DFT results

Compound, Symmetry, Theory, Remark, Result
CuN₆O₁₂PbTl₂, "Fmmm, #69", r2SCAN shifted to the HSE06 gap, -, refractive index at long wavelengths 1.94; electronic permittivity 3.75; refractive index at 589 nm 2.04; birefringence at long wavelengths 0.110; birefringence at 589 nm 0.196; onset of direct absorption at 1 per μm 2.35 eV
sodium copper titanium sulfide (NaCuTiS₃), "Pnma, #62", r2SCAN meta-GGA, -, bulk over shear modulus 2.00; longitudinal sound speed 4.74 km/s; transverse sound speed 2.60 km/s; mean sound speed 2.89 km/s; Debye temperature 326 K; minimum lattice thermal conductivity 0.79 W/(m K)
EuO₄PRb, "Pnma, #62", r2SCAN+U, -, mean spins with what they induce (Eu) 6.99 μB
CsBeSbTe3, P21/m, r2SCAN+rVV10, -, calculated band gap 1.39 eV
Y-Ag-In compound Y₆Ag₅In, "Cmmm, #65", r2SCAN meta-GGA, -, nearest neighbours (Y–Ag) 3.12 Å; nearest neighbours (Y–In) 3.20 Å
sodium thallium neptunium sulfide (NaTl₄Np₃S₈), "R3̄m, #166", r2SCAN+rVV10, -, energy of formation -1.34 eV/atom
Mg-Zr-Ni compound MgZrNi₂, "P4/mmm, #123", r2SCAN meta-GGA, -, permittivity at 633 nm (ε1) 0.15; permittivity at 633 nm (ε2) 12
barium indium germanide (Ba₄InGe₃), "Pmm2, #25", r2SCAN meta-GGA, -, shear modulus 18.9 GPa; Young's modulus 47.0 GPa; Poisson ratio 0.24; density 5.19 g/cm³; hydrostatic bulk modulus 30.0 GPa; universal anisotropy index 0.64
barium palladium platinum antimonide (Ba₂Pd₄PtSb₃), "P4̄m2, #115", r2SCAN meta-GGA, -, permittivity at 633 nm (ε1) -1.3; permittivity at 633 nm (ε2) 12
copper vanadium telluride (CuV₂Te₄), "Pm, #6", r2SCAN meta-GGA, "metallic, and in good metals electrons carry most of the heat", bulk over shear modulus 2.16; longitudinal sound speed 3.58 km/s; transverse sound speed 1.92 km/s; mean sound speed 2.14 km/s; Debye temperature 218 K; minimum lattice thermal conductivity 0.48 W/(m K)
LiPu4Tl5, P4/mmm, r2SCAN meta-GGA, -, field gradient Vzz (Li) 0.02 ×10²¹ V/m²
Rh-Pt-Ga compound RhPt₂Ga₂, "P3̄m1, #164", r2SCAN meta-GGA, -, nearest neighbours (Pt–Ga) 2.51 Å; nearest neighbours (Rh–Ga) 2.57 Å